DFT results

crystal & symmetry & case & functional & remark & change in formation energy at a hydrostatic volume change of -1.5% (charge -2, Fermi level at the valence band top) [meV] & change in formation energy at -2% biaxial strain in the (001) plane (charge -2, Fermi level at the valence band top) [meV] & change in formation energy at -1% strain under uniaxial stress along [100] in the most favourable orientation (charge -2, Fermi level at the valence band top) [meV] \\
\hline
anatase titanium dioxide & I4$_1$/amd & N-on-O substitution complexed with an Al-on-Ti substitution, lowest-energy configuration for each charge state & HSE06 hybrid DFT & the pair may not be bound; not checked against measurements & -14 & 258 & 37 \\